Task: estimate the r2SCAN+SOC result for a (100) slab of CuAsSe in Pnma (11.6 Å thick film).
Answer: electron affinity 4.39 eV